Crystal & Symmetry & System & Method & Remark & Result \\
\hline
beta-Ga2O3 & No. 12 & indium–calcium defect pair (InGa–CaGa), charge 0, spin 1/2, on the Ga site with 6 O at a mean 2.00 Å and the Ga site with 6 O at a mean 2.00 Å, about C1 symmetry, nucleus: In with 6 O at 2.08 to 2.21 Å, part of the defect, 5.03 Å from the atom with the most spin & HSE06 hybrid DFT & - & quadrupole coupling eQVzz/h of ¹¹⁵In 138 MHz; field-gradient asymmetry η 0.34; net spin on the atom (in its Voronoi cell) 0.000 electrons \\
cubic In2O3 & - & iridium dopant on an indium site (IrIn), charge +1, spin 1/2, on the In site with 6 O at a mean 2.18 Å, about Ci symmetry, nucleus: In with 6 O at 2.11 to 2.29 Å, 3.35 Å from the atom with the most spin, mean of 2 alike & DD-PBE0 on HSE06 geometries & the sign means little, as η is near 1 & quadrupole coupling eQVzz/h of ¹¹⁵In -152 MHz \\
ZnGaInO4 & No. 10 & zinc–lithium defect pair (ZnGa–LiZn), Ga and Zn ordered in rows, charge +1, spin 3/2, about C1 symmetry, nucleus: In with 6 O at 2.15 to 2.24 Å, 4.45 Å from the atom with the most spin & r2SCAN on HSE06 geometries & - & quadrupole coupling eQVzz/h of ¹¹⁵In 177 MHz; net spin on the atom (in its Voronoi cell) -0.001 electrons \\